Calculated properties

Crystal	Space group	Case	Functional	Result
(0001) La₂Pd₆Zn surface	P3̄m1	d_slab = 11.7 Å	r2SCAN+SOC	near-Fermi-level density of states (DOS, window half-width ≈ 0.2 eV) 0.171 states/eV per atom
BiIn₃Te₆	-	point defect Te(In)× (6-fold site) in a sheet, 40-atom supercell	r²SCAN	thickness excluding van der Waals radii 10.99 angstrom; average outward breathing displacement of the defect's nearest neighbours 0.045 angstrom; maximum displacement of a host atom from its unrelaxed position 0.339 angstrom